[DFT-PBE] Mg7 Ta1 [Fm3̄m, cubic], under uniaxial strain of +3% in the [001] direction, other dimensions fixed: energy relative to the unstrained structure = 3.983 meV/atom, σ_uniaxial (tensile > 0) = 2.015 GPa
[DFT-r2SCAN] Al2 As5 In4 Sb1 [Cm, monoclinic], (100) biaxial strain, ε = +1%: energy relative to the unstrained structure = 2.077 meV/atom, mean biaxial stress (tension positive) = 1.206 GPa
[DFT-r2SCAN] ordered Ta₀.₅Nb₀.₅C [P6̄m2, hexagonal], (101̄0) biaxial strain, ε = +0.75% (remark: doubtful: it includes the strain energy of another functional's geometry): energy relative to the unstrained structure = -1.334 meV/atom
[Buckingham (force field)] titanium dioxide [P3₂21, trigonal], (0001) biaxial strain, ε = +1.6%: energy relative to the unstrained structure = 1.242 meV/atom, mean biaxial stress (tension positive) = 0.583 GPa